Simulation summary

Crystal & System & Theory & Remark & Result \\
\hline
SnS2 monolayer on a polar CuGaP2Se6 monolayer & √3×√3 on 1×1, rotated 30°, polar layer strained to match, dipole switched from pointing away from SnS2 to pointing toward it & optB86b-vdW & not checked against measurements & change in electrostatic potential difference (top vacuum minus bottom vacuum) 0.528 V; shift in VB offset, SnS2 VB top minus polar-layer VB top -0.224 eV; change in conduction band alignment (CBM of SnS2 referenced to the polar layer's CBM) -0.205 eV; variation of the average electric potential at the SnS2 atomic positions, measured from the corresponding polar-layer average 0.228 V \\
monolayer PtSe2 on a polar monolayer of α-In2Se3-type Al2Se3 & 1×1 on 1×1 cells, the polar layer strained to fit, as the polar layer's dipole switches from away from PtSe2 to toward it & optB86b-vdW & not checked against measurements & change in electrostatic potential difference (top vacuum minus bottom vacuum) 3.547 V; variation of the average electric potential at the PtSe2 atomic positions, measured from the corresponding polar-layer average 1.769 V \\